Calculated properties

formula; symmetry; method; remark; result
hexagonal Ru3Ni3ScP4 (10-11); P-6m2; RPBE; -; "adsorption energy of whole CO in RPBE -1.70 eV; energy of CO's fragments side by side in RPBE -0.71 eV"
orthorhombic CaTlI3; Pnma; r2SCAN+rVV10; without LO-TO splitting; highest zone-center phonon frequency 220 cm-1